r²SCAN-D4//ωB97X-D3(BJ) run on gas-phase dissociative electron attachment e⁻ + SeH(OiPr) → Se(OiPr)⁻ + H (remark: not checked against measurements) finished: thermochemical threshold energy at 0 K = 1.11 eV
CCSD(T)//ωB97X-D3(BJ) run on appearance of Br⁺ from gaseous PdOBr under electron impact (co-products: PdO + 2 e⁻) (remark: not checked against measurements) finished: thermochemical threshold energy at 0 K = 14.30 eV
ωB97M-V//ωB97X-D3(BJ) run on gas-phase ion-pair formation e⁻ + Si(NH2)(OMe)3 → Si(OMe)3⁺ + NH2⁻ + e⁻ (remark: not checked against measurements) finished: thermochemical threshold energy at 0 K = 10.30 eV
r²SCAN-D4//ωB97X-D3(BJ) run on the gas-phase ion-pair formation e⁻ + ZrCl3I → ZrCl3⁺ + I⁻ + e⁻ (remark: not checked against measurements) finished: thermochemical threshold energy at 0 K = 8.21 eV
ωB97M-V//ωB97X-D3(BJ) run on gas-phase dissociative electron attachment e⁻ + TiCp(OMe)2 → Ti(OMe)2⁻ + Cp (remark: not checked against measurements) finished: thermochemical threshold energy at 0 K = 3.44 eV
ωB97M-V//ωB97X-D3(BJ) run on the gas-phase dissociative electron attachment e⁻ + MoOI2 → MoI2 + O⁻ (remark: not checked against measurements; unsure, as CCSD(T) disagrees) finished: thermochemical threshold energy at 0 K = 4.97 eV
B2GP-PLYP-D3(BJ)//ωB97X-D3(BJ) run on gas-phase dissociative electron attachment e⁻ + GaMe2(OH2) → GaMe2⁻ + H2O (remark: not checked against measurements) finished: thermochemical threshold energy at 0 K = -0.65 eV
PBE0-D3(BJ)//ωB97X-D3(BJ) run on gas-phase dissociative electron attachment e⁻ + As(SiMe3)Cl2 → As(SiMe3)Cl + Cl⁻ (remark: not checked against measurements) finished: thermochemical threshold energy at 0 K = -0.27 eV